{"compound": "ordered Ga₀.₅Al₀.₅N", "space_group": "P3m1, #156", "system": "-2% biaxial strain parallel to (0001)", "method": "DFT (PBE)", "energy relative to the unstrained structure [meV atom⁻¹]": 12.65, "mean in-plane normal stress in the tension-positive convention [GPa]": -9.209}